We ran r²SCAN+rVV10 on the 119Sn Mössbauer resonance in SnAgSeS in #99 and found that its isomer shift against CaSnO3 or SnO2 (Sn) is 2.57 mm/s, its quadrupole splitting (Sn) is 1.07 mm/s, its field gradient Vzz (Sn) is -12.9 ×10²¹ V/m² and its field gradient's asymmetry (Sn) is 0.00.
We ran r²SCAN on CuAg₂AsO₄ in #1 and found that its electrons per atom (filled shells, As 4p) is 1.2, its band centre from the valence band top (filled shells, As 4p) is -6.72 eV, its electrons per atom (filled shells, O 2p) is 5.0 and its band centre from the valence band top (filled shells, O 2p) is -4.62 eV.
We ran r²SCAN on Al₈Ca₃Sr in #160 and found that its mean Bader charge (Sr) is 1.18 e, its mean Bader charge (Ca) is 1.28 e and its mean Bader charge (Al) is -0.63 e.
We ran r²SCAN on Mg2RhAg in P4/mmm and found that its colour CIELAB (L*) is 81, its colour CIELAB (a*) is 4, its colour CIELAB (b*) is 11 and its colour CIELAB (C*) is 11.